Computed values

According to PBE+D3(BJ), a sheet of In2Ga2SSe3 (space group Cm) (1 layer) has an electron effective mass m* of 0.17 m_0.